Calculated properties

| Compound | Space group | Case | Functional | Remark | Result |
|---|---|---|---|---|---|
| gas-phase ligand exchange via proton transfer MoF6 + CH3CH(CH3)OH → Mo(CH3CH(CH3)O)F5 + HF | - | - | ωB97X-D3(BJ) | - | Mo-F distance (reacting bond in the first reactant) 1.82 Å; Mo-F Mayer bond order (reacting bond in the first reactant) 0.97; Hirshfeld charge on the Mo in the first reactant 1.15 e; H-O distance (reacting bond in the second reactant) 0.96 Å; H-O Mayer bond order (reacting bond in the second reactant) 0.98 |
| amorphous InGaZnO4 of low density (4.75 g/cm³) | - | In atom (bonded to 5 O at 2.00 to 2.43 Å), defect-free, quenched sample 6 | r2SCAN | such values missed their lab check, which had only other elements; a learned potential made the glass | quadrupole coupling C_Q of ¹¹⁵In -343 MHz; field-gradient asymmetry η 0.60 |
| amorphous InGaZnO_x (In/Ga/Zn molar ratio 4/1/1) | - | Zn atom (bonded to 4 O at 1.89 to 2.08 Å), undefected host, quenched structure no. 3 | HSE06 on r²SCAN geometries | such values missed their lab check; a learned potential made the glass | quadrupole coupling C_Q of ⁶⁷Zn 34.4 MHz |
| H atom transfer from adsorbed CH3OH to the Si-terminated Mo3Si(110) surface, leaving CH3O* | - | - | harmonic transition-state theory on rev-vdW-DF2 | this method missed its lab check on barriers | log10 of the forward rate constant in s⁻¹ (200 °C) 6.8; log10 of the forward rate constant in s⁻¹ (300 °C) 7.9; log10 of the forward rate constant in s⁻¹ (400 °C) 8.6; log10 of the backward rate constant in s⁻¹ (300 °C, per site at unit coverages) 3.9; log10 of the reaction probability per collision from the gas (300 °C) -2.6 |
| GeSi3 | P-4m2 | Cr dopant on a Ge site, ordered alloy, chemical potentials referenced to the elemental phases | HSE06 | a hybrid suits this metal reservoir poorly; not checked against measurements | formation energy with Fermi level in mid gap 2.44 eV; most stable charge with Fermi level in mid gap 0.00 e; formation energy with Fermi level at valence band top (charge 0) 2.44 eV; formation energy with Fermi level at valence band top (charge -1) 3.13 eV |
| freestanding (001)-oriented HfO2 thin film 6 cation layers thick, cut from the ferroelectric orthorhombic Pca2_1 phase | - | 1×2 slab, polar direction c, coverage of 2 OH⁻ (positive face) and 2 H⁺ (negative face) per 52 Å² cell, 1 substitutional Ti per cell on the Hf sublattice in the positive face's first cation plane | r²SCAN on r²SCAN+rVV10 geometries | the same calculation in r2SCAN+rVV10 missed its lab check | segregation energy from the film's middle (negative if favorable) -0.971 eV per Ti |
| reaction of adsorbed cyclo[CCHCH(O)CHCH] with adsorbed O to adsorbed cyclo[CCCH(O)CHCH] and OH on Mo(321) | - | - | harmonic transition-state theory on rev-vdW-DF2 | this method missed its lab check on barriers | log10 of the forward rate constant in s⁻¹ (200 °C, per site at unit coverages) -1.9; log10 of the forward rate constant in s⁻¹ (300 °C, per site at unit coverages) 0.8; log10 of the forward rate constant in s⁻¹ (400 °C, per site at unit coverages) 2.8; log10 of the backward rate constant in s⁻¹ (300 °C, per site at unit coverages) 0.1 |
| Hf0.5Zr0.5O2/SiO2 on Si(001) | - | O atom (bonded to 1 Si at 1.67 Å, 1 Hf at 2.01 Å and 1 Zr at 2.36 Å; at the SiO2/Hf0.5Zr0.5O2 interface nearest the channel's upper face) in a stack | HSE06 ΔSCF | atoms' shifts narrowly missed their lab check; one small model of the interface | core-level O 1s binding-energy shift (relative to the mean line inside the amorphous SiO2 on the channel's upper face) -0.30 eV |
| N on O's site in a stack of monoclinic ZrO2(010) between TiN(001) electrodes | - | 3.4 Å from the electrode's outer plane at interface 1, in the monoclinic ZrO2, at a site bonded to 1 Ti + 2 Zr, 9.2×10¹³ per cm² | PBEsol | one site in one model; the defect moves or rebonds away from this site; another form of the defect shifts it differently; includes a wider rearrangement of the stack; the oxide holds a little charge at the Fermi level; only its sign was checked against measurements | shift of the electron barrier (positive if the effective work function rises) 0.29 eV |
| 2-atom Cu cluster on Si(100)-(2×1):H with one H on each dimer atom | - | before reaction with the surface | r²SCAN+rVV10 | this method missed its lab check; an atom lies within the surface | energy of the heaped or upright form less the flat-lying form 0.26 eV |
| gas-phase dissociation Si(NMe2)⁻ → Si + NMe2⁻ | - | - | ωB97M-V//ωB97X-D3(BJ) | not checked against measurements; a ground state's spin is unsure | dissociation energy at 0 K 3.52 eV |
| gas-phase silylation Cu(acac)2 + SiH4 → Cu(SiH3)(acac) + Hacac | - | Hacac: acetylacetone (enol), acac: acetylacetonate | ωB97X-D3(BJ) | - | Cu-O distance (reacting bond in the first reactant) 1.92 Å; Cu-O Mayer bond order (reacting bond in the first reactant) 1.16; Hirshfeld charge on the Cu in the first reactant 0.65 e; H-Si distance (reacting bond in the second reactant) 1.48 Å; H-Si Mayer bond order (reacting bond in the second reactant) 0.96 |
| 4H-SiC | - | pair made of an As dopant on a Si site and a C vacancy, at h-C and h-Si lattice sites, total magnetization 0 μB for q = +1 and 1 μB for q = 0 | r²SCAN + one-dimensional multiphonon theory with HSE06 coupling | the carrier changes its orbital on the way; other routes probably dominate; such values missed their lab check badly, and real capture can be far faster | direct multiphonon capture cross-section at 300 K (hole capture at charge 0) 9.1e-21 cm² |
| hydroxyl-terminated α-Al2O3(0001) at a bridging OH coverage of 15.3 nm⁻² | - | C atom (in a molecule with no bond to the surface; bonded to H, O and 2 C) of intact adsorbed iPrOH, adsorbate coverage of 0.73 per nm² | r²SCAN ΔSCF on r²SCAN+rVV10 geometries | - | core-level C 1s binding energy (from the vacuum level of the adsorbate-free surface, calibrated to one measured line) 291.17 eV |
| F + Br system (two neutral atoms in free space) | - | pair energy minus the sum of the isolated-atom energies, lowest state found | scalar-relativistic CCSD(T) | not checked against measurements | interaction energy (1.6 Å apart) -2.184 eV |
| the gas-phase dissociative ionization e⁻ + iPrCpH → C7H9⁺ (SMILES C[CH]C1=CC=CC1) + CH3 + 2 e⁻ | - | parent molecule: 1-isopropylcyclopentadiene | ωB97M-V//ωB97X-D3(BJ) | - | thermochemical threshold energy at 0 K 9.42 eV |
| aqueous oxidation of the Si-H bond of Si(SiH3)(NH2)(OH)-H (a cluster model of silicon with nitrogen) by H2O2 | - | microsolvated by 3 additional H2O, c(etchant) = 1 mol/L, oxidation in multiple steps | PBE0-D3(BJ)/SMD//B3LYP-D4 | this method missed its lab check | Gibbs energy of the reactant complex relative to the separated reactants (25 °C) 23.2 kJ/mol; Gibbs energy of the first transition state relative to the separated reactants (Si-O forms and H transfer, 25 °C) 50.5 kJ/mol; Gibbs energy of the first intermediate relative to the separated reactants (adduct, 25 °C) 52.2 kJ/mol; Gibbs energy of the second transition state relative to the separated reactants (3 H transfers, 25 °C) 49.0 kJ/mol; Gibbs energy of the second intermediate relative to the separated reactants (adduct, 25 °C) -14.3 kJ/mol; Gibbs energy of the third transition state relative to the separated reactants (H-O forms, Si-H breaks, O-O breaks and 2 H transfers, 25 °C) 54.1 kJ/mol |
| Pd adatom on free-standing O-doped 1H-TaS2 monolayer (one upper-face S replaced by O) | - | - | rev-vdW-DF2 | not checked against measurements; a trap on the path costs more to leave | barrier to pass through the sheet from where it lands (from above) 2.52 eV; barrier to pass through the sheet from where it lands (from below) 2.79 eV |
| C2H4/Cu(111), clean surface | - | non-dissociative adsorption, θ = 1.14 nm⁻² | r²SCAN+rVV10 | this method missed its lab check | adsorption energy (negative if bound) -0.63 eV |
| amorphous SiO2 bearing 4.1 OH groups per square nanometer | - | N atom (in a molecule with no bond to the surface; bonded to 2 C and Si; accepting an H bond from O) of intact adsorbed SiMe3(NMe2), adsorbate coverage of 0.69 per nm² | r²SCAN+rVV10 | one small patch, and a learned potential made the glass; the surface is metastable, as it has a lower form | bond length N-C 1.47 Å; bond length N-Si 1.80 Å; hydrogen-bond length from H to its acceptor (accepted from O) 1.51 Å; height above the adsorbate-free surface's top heavy atom 1.2 Å |
| Cu2TiAl | Fm-3m | - | RPBE + Boltzmann transport with electron-phonon scattering | the same calculation in r2SCAN missed its lab check | phonon-limited resistivity at 295 K 16.9 μΩ cm; electron mean free path at 295 K, as ρλ over the phonon-limited resistivity 7.01 nm |
| tetragonal ZrO2:Ce (P42/nmc, Ce at 6.25% of cations) | - | ε_xx = ε_yy = -1% referred to the polar phase's (111) plane, this phase's own lowest-energy orientation, one SQS realization, Zr30Ce2O64 | r²SCAN+rVV10 | - | mean Born effective charge of Ce 5.41 e; mean Born effective charge of Zr 5.48 e; mean Born effective charge of O -2.74 e |
| zincblende GaP | F-43m | Al in an interstitial position, ground-state configuration along the migration path | HSE06 | not checked against measurements | relaxation volume (charge +3, Fermi level at the valence band top) 22.6 Å³; relaxation volume (charge +3, Fermi level at the conduction band bottom) 13.0 Å³ |
| a free-standing (110) film of 5 cation layers cut from α-PbO2-type (Pbcn) GeO2 | - | indexed on a 4.3 × 5.3 × 4.8 Å cell, bare | r²SCAN+rVV10 | not checked against measurements | effective coordination number in cation layer 1 (counted from the surface, mean of both faces) 5.4; effective coordination number in cation layer 2 (counted from the surface, mean of both faces) 5.9; effective coordination number in cation layer 3 (counted from the surface, mean of both faces) 6.0 |
| gaseous CCl2 | - | name: dichloromethylene | ωB97X-D3(BJ) | - | harmonic wavenumber (mode 1 of 3 in ascending order) 349 cm-1; harmonic wavenumber (mode 2 of 3 in ascending order) 760 cm-1; harmonic wavenumber (mode 3 of 3 in ascending order) 815 cm-1 |
| Li + In system (two neutral atoms in free space) | - | lowest state found, head-on (180° c.m. scattering), c.m. energies | scalar-relativistic MP2 | not checked against measurements | distance of closest approach (at 1000 eV) 0.3301 Å; distance of closest approach (at 3000 eV) 0.1976 Å |
| the gas-phase dissociative electron attachment e⁻ + ZnMe(SiCl3) → Zn(SiCl3) + CH3⁻ | - | - | ωB97M-V//ωB97X-D3(BJ) | not checked against measurements | thermochemical threshold energy at 0 K 3.01 eV |
| the reaction cyclo[CH2CH2CH2CHCH]* → cyclo[CH2CH2CHCHCH]* + H* on Si-terminated C54-TiSi2(111) | - | - | r²SCAN+rVV10//rev-vdW-DF2 | not checked against measurements | reaction energy (each species adsorbed separately) 0.44 eV |
| gas-phase dissociative electron attachment e⁻ + SbH2(OEt) → SbH2⁻ + OEt | - | - | r²SCAN-D4//ωB97X-D3(BJ) | not checked against measurements; a structure keeps a stray imaginary mode | thermochemical threshold energy at 0 K 1.22 eV |
| gas-phase dissociative ionization e⁻ + HfCl4(thf) → HfCl4 + THF⁺ + 2 e⁻ | - | thf: tetrahydrofuran | PBE0-D3(BJ)//ωB97X-D3(BJ) | not checked against measurements | thermochemical threshold energy at 0 K 9.96 eV |
| CH2C(C)CH/ε-TaN(10-11) (N-terminated surface) | - | - | RPBE//rev-vdW-DF2 | the same calculation in rev-vdW-DF2 missed its lab check | formation energy (against CH4(g) and H2(g)) 5.39 eV |
| Si3N4 on (001)-oriented Si | - | Si vacancy with added 2 H (charge -1; spin moment 1 μB; 4.3 Å into the Si from the interface; nearest its centre are H at 0.9 Å, H at 0.9 Å and Si at 2.3 Å) in a stack | PBEsol on HSE06 geometries | atoms' shifts narrowly missed their lab check; one small model of the interface | initial-state Si 2p binding-energy shift caused by the defect (one atom 3.7 Å from the defect's centre, the higher in value of 2 sorts there) -0.24 eV; initial-state Si 2p binding-energy shift caused by the defect (mean over 2 atoms 3.9 Å from the defect's centre) -0.31 eV; initial-state Si 2p binding-energy shift caused by the defect (one atom 4.0 Å from the defect's centre) -0.73 eV; initial-state Si 2p binding-energy shift caused by the defect (one atom 4.1 Å from the defect's centre) -0.44 eV; initial-state Si 2p binding-energy shift caused by the defect (mean over 2 atoms 4.2 Å from the defect's centre) -0.43 eV; initial-state Si 2p binding-energy shift caused by the defect (mean over 2 atoms 4.3 Å from the defect's centre) -0.14 eV |